DFT results

We ran HSE06 on r2SCAN geometries on interstitially incorporated Ir in amorphous GeSe₂ (charge q = +1, EF − E_VBM = Eg/2, mean of the per-cell minimum-energy sites) (remark: not checked against measurements; a learned potential made the glass; the guest binds to a flaw of the glass in some cells) and found that its solution energy with a gas-phase Ir atom as reference is -7.21 eV.

When substitutional Cd on the Ni site (Cd_{Ni}) in Ni₂Si (No. 62) (energetically preferred site among the inequivalent ones) is calculated with RPBE on r2SCAN geometries (remark: not checked against measurements), the dissolution energy of Cd with elemental bulk Cd and Ni as reference states is 2.58 eV.